First-principles data

compound, space group, theory, result, observed
PdNi₃SiGe₃, "Pm, #6", MACE-MPA-0 (machine-learned potential), polycrystalline shear modulus in the Voigt-Reuss-Hill approximation 54.13 GPa; isotropic Young's modulus in the Voigt–Reuss–Hill (VRH) scheme 142.7 GPa; Poisson's ratio νH in the Hill approximation 0.318; longitudinal sound speed in the polycrystalline material 5.085 km s⁻¹; transverse elastic wave velocity in the polycrystal 2.626 km s⁻¹; θD from elastic constants 363.4 K, -
rock-salt TaC, Fm-3m, SevenNet-0 (machine-learned potential), polycrystalline shear modulus in the Voigt-Reuss-Hill approximation 128.3 GPa; isotropic Young's modulus in the Voigt–Reuss–Hill (VRH) scheme 339.3 GPa; c11 619.2 GPa; c12 168.6 GPa; c44 86.35 GPa, "shear modulus 221 GPa, Young's modulus 540 GPa, C11 550 GPa (B1, single crystal, neutron data), C12 150 GPa (B1, single crystal, neutron data), C44 190 GPa (B1, single crystal, neutron data)"